DFT results

Calculations on Ba2Mg4Bi3Sb (P3m1) with DFT-r2SCAN yield an energy of formation of -0.8 eV/atom.

With r²SCANh, we obtain for rhombohedral La₂CuAlO₆ (R-3) an energy of formation of -2.9 eV/atom.

With DFT-r2SCAN, we obtain for rhombohedral Hf₃O (R-3c) an energy of formation of -1.5 eV/atom.

With DFT-r2SCAN, we obtain for tetragonal TiFeRuSi (P4/nmm) an energy of formation of -0.7 eV/atom.

Calculations on cubic In₄ON₃ (P-43m) with r²SCAN+rVV10 yield an energy of formation of -0.4 eV/atom.

Calculations on orthorhombic Rh₄Si₃As (Cmc2₁) with DFT-r2SCAN yield an energy of formation of -0.8 eV/atom.

Calculations on monoclinic BiScS₃ (P2₁/m) with DFT-r2SCAN yield an energy of formation of -1.3 eV/atom.

With DFT-HSE06, we obtain for KCd3InTe5 (P213) an energy of formation of -0.6 eV/atom.